First-principles data

| Compound | Space group | System | Functional | Remark | Result |
|---|---|---|---|---|---|
| H3Se2 | P1 | - | rev-vdW-DF2 | doubtful | harmonic average of the effective mass of holes over crystal directions 2.002 m_e |
| CdMgB4 | Pmmm | - | DFT (PBEsol) | - | density of electronic states g(E) within roughly 0.4 eV on either side of the Fermi level 0.202 states/eV per atom |
| Sr2Ir | Fm-3m | - | r2SCAN+D3(BJ)-ATM | - | volume 31 Å³/atom |
| CrV2MoN4 | P-3m1 | +2% biaxial strain in the (0001) plane, other dimensions held | PBEsol+DMFT | - | theoretical E_gap 0.0 eV |
| BiPtSe | Pmn21 | - | DFT (r2SCAN) | - | density of electronic states g(E) within roughly 0.2 eV on either side of the Fermi level 0.526 states/eV per atom |
| Na2InAlSe4 | I-4 | - | DFT (PBEsol) | - | polycrystalline shear modulus in the Voigt-Reuss-Hill approximation 7.76 GPa; Young's modulus (Voigt–Reuss–Hill average) 21.18 GPa; elastic stiffness coefficient c11 57.08 GPa; elastic stiffness coefficient c12 24.75 GPa; elastic stiffness coefficient c13 25.09 GPa |
| SnPbGe4Si10 | Amm2 | +1.5% biaxial strain in the (010) plane | GFN1-xTB (tight binding) | - | E(ε) − E(0) 4.339 meV atom⁻¹; average in-plane stress (σ_xx + σ_yy)/2 (tensile > 0) 1.941 GPa |
| PtSSe | P3m1 | under uniaxial strain of +0.5% in the [11-20] direction | rev-vdW-DF2 | - | volume 19 Å³/atom |